Calculated properties

At the LDA on r2SCAN+rVV10 geometries level, Lu substituting for Hf at the 180° domain wall on (010) in ferroelectric orthorhombic (Pca2_1) Hf₀.₅Zr₀.₅O₂ (wall: locally Pbca with tetragonal pattern reversed and polar layers in register, cation order: alternating planes along c, charge: -1, defect position: (0, 0, 0) in nonpolar parent cell, wall area per defect: 53 Å², wall motion: O crosses cation plane) (remark: not checked against measurements; uncorrected for its images' field, which can attract the wall) shows an energy barrier for the domain wall to step through the defect in the easier direction of 0.834 eV, an energy barrier for the domain wall to step through the defect in the harder direction of 0.865 eV, a largest overall uphill energy for the domain wall to get past the defect, easier of the two directions of 0.836 eV and an overall energy barrier for the domain wall to pass the defect, harder direction of 0.865 eV.
At the r2SCAN+rVV10 level, Cr substituting for Hf at the 180° domain wall on (010) in ferroelectric orthorhombic (Pca2_1) Hf₀.₅Zr₀.₅O₂ (wall: locally Pbca with tetragonal pattern reversed and polar layers in register, cation order: alternating planes along c, charge: -1, defect position: (0, 0, 0) in nonpolar parent cell, wall area per defect: 53 Å², wall motion: O crosses cation plane) (remark: not checked against measurements; uncorrected for its images' field, which can attract the wall) shows an energy barrier for the domain wall to step through the defect in the easier direction of 0.782 eV, an energy barrier for the domain wall to step through the defect in the harder direction of 0.916 eV, a largest overall uphill energy for the domain wall to get past the defect, easier of the two directions of 0.906 eV and an overall energy barrier for the domain wall to pass the defect, harder direction of 0.916 eV.
At the r2SCAN on r2SCAN+rVV10 geometries level, Zr substituting for Hf at the 180° domain wall on (010) in ferroelectric orthorhombic (Pca2_1) HfO₂ (tetragonal pattern preserved, polar layers aligned, ε = -2% biaxial ⊥ polar axis, q = 0, site (0, 0, 0) in the non-polar parent cell, 52 Å² of wall per defect, O kept within its cation tetrahedron during wall motion) (remark: not checked against measurements) shows an energy barrier for the domain wall to step through the defect in the easier direction of 0.141 eV, an energy barrier for the domain wall to step through the defect in the harder direction of 0.184 eV, a largest overall uphill energy for the domain wall to get past the defect, easier of the two directions of 0.228 eV, an overall energy barrier for the domain wall to pass the defect, harder direction of 0.233 eV and a total barrier to moving the same area of domain wall with no defect present of 0.190 eV.
At the LDA on r2SCAN+rVV10 geometries level, an O vacancy at the 180° domain boundary on the (010) plane in polar Pca2₁ HfO₂ (with the tetragonal pattern reversed and the polar layers in register, which is locally Pbca, at -2% biaxial strain across the polar axis, charge 0, defect at (0.25, 0.75, 0.25) of the non-polar parent's cell, 3-fold O site, one defect per 52 Å² of wall, wall moving with oxygen crossing the cation plane) (remark: not checked against measurements) shows an energy barrier for the domain wall to step through the defect in the easier direction of 0.636 eV, an energy barrier for the domain wall to step through the defect in the harder direction of 0.718 eV, a largest overall uphill energy for the domain wall to get past the defect, easier of the two directions of 0.842 eV, an overall energy barrier for the domain wall to pass the defect, harder direction of 0.861 eV and a total barrier to moving the same area of domain wall with no defect present of 0.775 eV.